{"compound": "ferroelectric LiNbO₃", "space_group": "R3c", "system": "substitutional Ir impurity at the Li site", "method": "DD-RSH-CAM", "nearest-neighbor Ir-O distance (charge state +3) [Å]": 1.95, "off-center distance of the Ir dopant, charge state +3 [Å]": 0.25, "nearest-neighbor Ir-O distance (charge state +2) [Å]": 2.02, "off-center distance of the Ir dopant, charge state +2 [Å]": 0.29, "nearest-neighbor Ir-O distance (charge state -2) [Å]": 1.99, "off-center distance of the Ir dopant, charge state -2 [Å]": 0.98}